First-principles data

According to r²SCAN+D3(BJ), LiVF6 (space group C2/m) (uniaxial strain ε = +2.4% along [001]) (remark: without LO-TO splitting) has a highest optical phonon frequency at Γ of 691 1/cm.